First-principles data

B3LYP-D4/C-PCM run on the aqueous cleavage of the Si-O bond of Si(OSiH3)F2-OSiH3 (a cluster model of SiO2) by NH2OH (by its O), 3 further explicit waters, etchant at 1 mol/L, associative path (remark: this method missed its lab check) finished: free energy difference at 25 °C between the two points that fix the ωB97M-V barrier (upper minus lower) = 53.0 kJ/mol